Calculated properties

1. an O vacancy with added N near the interface of amorphous HfO2 on amorphous SiO2 (model 2), 0.3 Å into the amorphous HfO2 from interface 1: HSE06 (remark: one site in one model; shallow levels aren't counted; the passivant doesn't stay bonded at the defect; includes a wider rearrangement of the stack; a more oxidized form may be more stable; its depth differs with its charge) stable defect charge at EF − EV = 0, with EV that of a-HfO2 5 e, charge state of lowest formation energy at the conduction band minimum of amorphous HfO2 -1 e